DFT results

crystal & symmetry & system & theory & formation energy [eV] \\
\hline
InAl7N8 & Cm & neutral Al vacancy (site 3 of 5), 32-atom cell, from the pure elements & HSE06 & 9.27 \\
orthorhombic Al4N3P & Cmc21 & neutral hydrogen interstitial, supercell size: 48 atoms, reference: pure elements & PBEsol & 1.38 \\